Calculations on TaVO4 (space group P21/c) with PBEsol yield a total magnetic moment per atom of 0.33 μ_B/atom.

Calculations on MnFe2CoNi8 (space group Pmm2) (+2.4% uniaxial strain along [010], other dimensions held) with PBE yield a total magnetic moment per atom of 1.30 μ_B/atom.